## Ag2GaBO4 (I-4), element: Ag
r²SCAN, initial state alone results
mean initial-state estimate of the Ag 3d5/2 binding energy: 365.41 eV
range of the initial-state estimates of Ag 3d5/2 over the sites: 0.55 eV